First-principles data

Crystal & Case & Method & Remark & Distance from adsorbate F to the bonded surface Ti atom [Å] & Vertical position with respect to the top non-H surface atom prior to adsorption [Å] \\
\hline
(111)-oriented TiN with O on every N site of the next growth layer and H attached to one of every three such O atoms & F atom (bonded to Ti of the surface) of reacted ClF3 (split into Cl (on Ti), 2 × F (on Ti) and HF (with H from the slab, with no bond to the surface)), coverage 1.08 per nm² & r2SCAN+rVV10 & an idealized termination; other products may be lower & 1.78 & 2.1 \\